Calculated properties

r2SCAN+rVV10 shifted to the HSE06 gap run on Tm2CBrCl [P3m1] finished: n_o(589 nm) = 2.72, n_c(589 nm) = 2.64
r2SCAN shifted to the HSE06 gap run on orthorhombic TlIn2F7 [Cmmm] finished: refractive index along the a axis at 589 nm = 1.64, refractive index along the b axis at 589 nm = 1.65, n_c(589 nm) = 1.63
r2SCAN+U+rVV10 shifted to the HSE06 gap run on trigonal TlSnVBr6 [P312] finished: n_o(589 nm) = 2.14, n_c(589 nm) = 2.40
r2SCAN+rVV10 shifted to the HSE06 gap run on Pd(O2)Cl2 [P-1] finished: n (λ = 589 nm, E at 24° to b) = 1.73, principal refractive index at 589 nm (axis nearly normal to the ab plane) = 2.00, refractive index at 589 nm in a direction 3° from the a axis = 2.11